DFT results

## 3-layer stack of InSe in AbbA BccB AbbA stacking, sites lettered from the bottom, anions in capitals
optB86b-vdW results
remark: not checked against measurements
lattice constant set equal to that of the freestanding monolayer: 4.022 Å
E<sub>b</sub> per interface: 18.85 meV/Å²
potential step (top vacuum minus bottom vacuum): 0.0 mV
2D electric polarization along the upward surface normal: 0.000 pC/m

## a-Ga-Zn-O (cation ratio Ga:Zn = 2:1), O atom (bonded to 2 Ga and 2 Zn; 3.69 Å from the defect) at interstitial H (charge -1; as a hydroxyl; nearest metals Ga at 2.5 Å, Ga at 2.5 Å, Zn at 2.9 Å, Ga at 3.0 Å and Ga at 3.2 Å)
HSE06 on r2SCAN geometries results
remark: such values missed their lab check; a learned potential made the glass; metals trap two of the electrons, and in HSE06 such forms are almost never as stable as charge +1; includes a lasting rearrangement of the glass
C_Q (e²qQ/h) of ¹⁷O: -3.29 MHz